formula  space group  functional  ion-clamped dielectric constant  ε_ion  index of refraction (n)  refractive index anisotropy (Δn)  electronic zero-frequency reflectivity R(0)  electronic polarisability [Å³ per formula unit]
rhombohedral LaCuO₃  R3̄c  PBEsol+U  31.1  17.6  5.57  0.259  0.484  12.4
monoclinic KCeSiS₄  P2₁  r2SCAN+rVV10 and HSE06  4.29  6.04  2.07  0.251  0.122  22.0